First-principles data

1. YMg$_2$Ni [Cmcm, orthorhombic]: r2SCAN magnetic moment 0.00 Bohr magnetons per atom
2. WGaAl$_4$ [P6$_3$22, hexagonal]: r2SCAN formation energy -0.13 eV/atom
3. Si$_2$P$_4$O$_3$F$_2$ [P$\bar{1}$, triclinic]: r2SCAN+rVV10 with independent particles and HSE06's gap, at long wavelengths Δn(ω→0) in the IPA 0.506, static refractive index in the independent-particle approximation 2.34
4. half-Heusler NbCoSb [F-43m]: r2SCAN maximum magnetic moment on an individual atom 0.62 μB, magnetisation μ$_{0M}$ 0.22 T, absolute value of the spin polarization at E$_F$ 92 %, energy advantage of parallel spin alignment over the best alternative arrangement 21 meV per magnetic atom